DFT results

| formula | space group | functional | reflectance (450 nm) [%] | reflectance (550 nm) [%] | reflectance (633 nm) [%] | reflectance (650 nm) [%] |
|---|---|---|---|---|---|---|
| BaMgPt2Zn | I-4m2 | r2SCAN | 47 | 47 | 48 | 47 |
| In2GeTe4 | I-42m | r2SCAN+rVV10 | 39 | 36 | 35 | 34 |
| BaRhSi3 | I4mm | r2SCAN | 43 | 49 | 59 | 60 |
| Co3NiN | Pm-3m | r2SCAN | 49 | 50 | 54 | 54 |
| ZrIrSn | P-62c | r2SCAN | 47 | 53 | 53 | 52 |
| PdZn | C2/m | r2SCAN | 50 | 58 | 63 | 64 |
| BaAgAuBi$_2$ | No. 11 | r2SCAN+rVV10 | 51 | 46 | 49 | 49 |
| Nb$_5$Al$_4$ | No. 193 | r2SCAN | 49 | 51 | 55 | 56 |
| HoPtBi | No. 216 | r2SCAN | 53 | 49 | 49 | 49 |
| ZrMnSi$_2$ | No. 71 | r2SCAN | 47 | 49 | 50 | 50 |
| Eu$_2$CdZn | No. 123 | r2SCAN | 49 | 45 | 50 | 52 |
| Y$_4$BiN$_3$ | No. 194 | r2SCAN | 19 | 39 | 49 | 51 |
| Y$_3$Ga$_2$Si$_3$ | No. 63 | r2SCAN | 47 | 51 | 51 | 51 |
| SrMg$_2$Zn$_4$ | No. 139 | r2SCAN | 75 | 75 | 73 | 73 |
| YMg11Zn | C2/m | r2SCAN | 80 | 78 | 78 | 78 |
| Ba$_3$Ag$_2$Zn$_3$ | No. 63 | r2SCAN | 59 | 64 | 68 | 69 |